Simulation summary

Task: estimate the HSE06 result for oxygen vacancy near the a-SiO2/a-InGaZnO4 interface (model 2) (3.4 Å into the amorphous InGaZnO4 from interface 2, total charge +2, reaction: H in the O vacancy + H on a nearby anion → the vacancy + H2) (remark: one path at one site in one model; the end is hardly a minimum; the products have a lower arrangement; not checked against measurements).
Answer: ΔE_rxn 1.74 eV